Simulation summary

BaO (P6_3/mmc, #194) | DFT (r2SCAN) | lowest optical phonon frequency at Γ (imaginary shown as negative) 76.34 cm^-1